- amorphous oxide of In and Ga in the atomic ratio 2:1, In atom (bonded to 6 O; 3.02 Å from the defect) at an O vacancy holding two H (charge 0; as two H on metals; the missing O was bonded to 1 In and 2 Ga; nearest metals Ga at 1.9 Å, Ga at 2.0 Å, In at 2.5 Å, In at 3.1 Å and In at 3.3 Å): r2SCAN (remark: not checked against measurements; a learned potential made the glass; with the core hole its sign may differ) In 1s XPS binding energy shift (initial-state approximation) referenced to the mean of all In sites in the defect-free film 0.18 eV, ΔEB(In 1s, initial state) with respect to the same site in the defect-free cell 0.29 eV
- amorphous oxide of In and Ga in the atomic ratio 1:5, In atom (with a share of the trapped electrons; neighbours O at 2.10, 2.19, 2.23 and 2.28 Å; nearest metal Ga at 2.62 Å; 4.56 Å from the defect) at interstitial H (charge -1; as a hydroxyl; nearest metals Ga at 2.5 Å, Ga at 2.5 Å, Ga at 2.6 Å, Ga at 2.6 Å and Ga at 3.0 Å): r2SCAN (remark: not checked against measurements; a learned potential made the glass; metals trap two of the electrons, and in HSE06 such forms are almost never as stable as charge +1; without the cell's charged background, about 0.2 eV higher per unit of positive charge; with the core hole its sign may differ) In 1s XPS binding energy shift (initial-state approximation) referenced to the mean of all In sites in the defect-free film -0.32 eV, ΔEB(In 1s, initial state) with respect to the same site in the defect-free cell -0.53 eV
- In-Ga-Zn oxide (amorphous, 3:2:1 metal atomic ratio), In atom (bonded to 6 O; 2.47 Å from the defect) at an O vacancy with one H 6.8 Å away (charge +1; as H on metal; the missing O was bonded to 2 In, 1 Ga and 1 Zn; the metals nearest to the vacant site are Zn at 1.9 Å, In at 1.9 Å, Ga at 2.3 Å, In at 2.5 Å and In at 3.4 Å): r2SCAN (remark: not checked against measurements; a learned potential made the glass; includes a lasting rearrangement of the glass; without the cell's charged background, about 0.2 eV higher per unit of positive charge; with the core hole its sign may differ) In 1s XPS binding energy shift (initial-state approximation) referenced to the mean of all In sites in the defect-free film 0.58 eV, ΔEB(In 1s, initial state) with respect to the same site in the defect-free cell 0.60 eV
- amorphous In-Zn oxide (In:Zn = 1:5), In atom (bonded to 4 O; 3.19 Å from the defect) at interstitial H (charge -1; as H on metal; nearest metals In at 1.8 Å, Zn at 2.7 Å, In at 2.8 Å, Zn at 2.9 Å and Zn at 2.9 Å): r2SCAN (remark: not checked against measurements; a learned potential made the glass; usually not the lowest form at this charge; includes a lasting rearrangement of the glass; without the cell's charged background, about 0.2 eV higher per unit of positive charge; with the core hole its sign may differ) In 1s XPS binding energy shift (initial-state approximation) referenced to the mean of all In sites in the defect-free film 0.51 eV, ΔEB(In 1s, initial state) with respect to the same site in the defect-free cell 0.01 eV